When GdTi4Fe5(1 3 0) [P4/m] is calculated with r2SCAN meta-GGA, the γ_surf is 1.8 J/m².
When the (10-10) surface of AuZn [P31m] is calculated with r2SCAN meta-GGA, the γ_surf is 0.9 J/m².
When PmS2 [P21/c] is calculated with HSE06 hybrid DFT (remark: 4f levels left out), the calculated bandgap is 1.1 eV.
We ran r2SCAN meta-GGA on CuGa2Si2 [R-3m] and found that its total magnetic moment per atom is 0.0 μ_B/atom.
When Cs12GaGe4NbS18 [Cm] is calculated with r2SCAN+rVV10, the crystallographic density Dx is 3.59 g/cm3, the E_hull (compound itself excluded from the hull) is 41 meV/atom and the cohesive energy of the solid is 3.74 eV atom⁻¹.
We ran HSE06 hybrid DFT on CsSi [P-43n] and found that its calculated Eg (direct) is 2.14 eV and its calculated band gap including spin-orbit coupling is 2.14 eV.
When YIn3N4 [R-3m] is calculated with r2SCAN meta-GGA, the E_f is -0.3 eV atom⁻¹.
When InNbWN4 [R3] is calculated with r2SCAN meta-GGA, the crystallographic density Dx is 5.26 g/cm3, the E_hull (compound itself excluded from the hull) is 196 meV/atom and the cohesive energy of the solid is 5.58 eV atom⁻¹.
When Fe9Si [P63/mmc] is calculated with r2SCAN meta-GGA, the largest site-resolved magnetic moment is 2.82 Bohr magnetons, the saturation magnetisation μ_0M_s is 2.26 T, the modulus of the electron spin polarization P(EF) is 36 % and the energetic preference for ferromagnetism over the lowest-lying alternative ordering is 116.6 meV per magnetic atom.
We ran r2SCAN meta-GGA on TiNb4S8 [P63/mmc] and found that its cell volume per atom is 18 A^3/atom.
We ran r2SCAN meta-GGA on the (11-20) surface of Co5AlSi2 [R-3m] and found that its work function Φ is 4.8 eV.
We ran r2SCAN meta-GGA on Os2HfSi [Fm-3m] and found that its shear modulus is 118 GPa and its Young's modulus is 310 GPa.